Simulation summary

When ABW-type FeCsSiO$_{4}$ is calculated with DFT-r2SCAN, the maximum spin magnetic moment on a single atom is 4.060 μB.

When monoclinic ordered Zr$_{0.25}$Ti$_{0.75}$Si$_{0.75}$Ge$_{0.25}$ (space group Pm) (biaxially strained by +1.5% in the (010) plane) is calculated with PET-OMAD-S (machine-learned potential), the cell volume per atom is 15.8 Å3/atom.

We ran DFT-PBE on L11 CuNi (remark: doubtful: it includes the strain energy of another functional's geometry) and found that its ΔH$_{f}$ is 0.03 eV/atom.

We ran DFT-PBEsol on Y2HfTiO7 (space group Cm) and found that its ΔH$_{f}$ is -3.52 eV/atom.

We ran MS2 on rhombohedral ordered AlP$_{0.5}$As$_{0.5}$ (space group R3m) (+1% uniaxial deformation along [0001]) and found that its calculated lowest direct bandgap is 2.602 eV.

We ran DFT-PBEsol on W2MoSi6 (space group C222) (+3% biaxial strain in the (001) plane, other dimensions held) and found that its strain-induced change in total energy is 35.65 meV atom⁻¹ and its mean in-plane stress (negative in compression) is 13.33 GPa.

We ran vdW-DF-cx on NiCu2Al (space group Cmmm) (remark: doubtful: it includes the strain energy of another functional's geometry) and found that its ΔH$_{f}$ is -0.14 eV/atom.

When tetragonal Ni$_{3}$PtFe (space group I4mm) (biaxially strained by +2% in the (001) plane) is calculated with DFT-PBE, the out-of-plane strain normal to (001) is -2.713 %.